Compound  Case  Functional  Longest C-N bond length within the adsorbate [Å]
Al(Me-AMD)(C2H5) adsorbed on Al/Ni-terminated NiAl(110)  Me-amd: N,N'-dimethylacetamidinate  rev-vdW-DF2  1.47